First-principles data

- BaCuBiTe3(010) (P21/m), d_slab = 13.2 Å: HSE electron affinity 3.4 eV
- In5Ga3Te4Se4 (Cm), 2D form, 1-layer slab: rVV10 hole mass (harmonic mean over directions) 0.852 m_e
- CaGe2P2 (R-3m), sheet, 2 layers: LDA density of states within about 0.2 eV of the Fermi level 0.100 states/eV per atom
- RbBeF3 (P212121), (001) surface, 12.5 Å film: LDA (remark: doubtful: it includes the strain energy of another functional's geometry) surface energy 0.4 J/m2
- LaY4P5(001) (Immm), d_slab = 10.0 Å: GGA-PBEsol density of states within about 0.2 eV of the Fermi level 0.303 states/eV per atom
- fcc RuH(110), d_slab = 5.6 Å: r2SCAN+SOC density of states within about 0.2 eV of the Fermi level 0.696 states/eV per atom
- Li4SrAs2 (R-3m): B3PW91 theoretical widest gap near the Fermi level 1.995 eV, theoretical gap between filled and empty levels 1.995 eV
- Mg2CuInS4(100) (I-42m), d_slab = 5.6 Å: GGA-PBEsol ionization potential 4.8 eV